Simulation summary

individual Re atom on the (111) surface of Ag
functional: r²SCAN+rVV10
shortest adatom–Ag bond length at the global-minimum site: 2.71 angstrom
height above the topmost atom of the clean surface at the most stable adsorption site: 2.07 angstrom
net Bader charge at the lowest-energy adsorption site: 0.22 e
magnitude of the Hirshfeld atomic spin population N↑ − N↓ of the adatom at the minimum-energy site: 4.44 μ_B
ΔE_hcp-fcc: 0.016 eV